| crystal | space group | system | method | remark | result |
|---|---|---|---|---|---|
| Pb5Se2Te3(11-20) | R-3m | 8.9 Å thick film | DFT-HSE06 | - | calculated smallest direct gap 1.541 eV |
| MoWS2Se2 | P3m1 | Sb-on-Se substitution (next to 3 Mo), 1 out of 8 | TPSS | doubtful: the moment doesn't fit the electron count, so bands are partly filled on this k-mesh | net spin moment of the cell 0.807 μB; largest spin moment on one atom 0.106 μB |